DFT results

Crystal	Space group	Method	Calculated lowest direct bandgap [eV]
beryllium magnesium oxide (BeMg3O4)	#121	AM05	3.965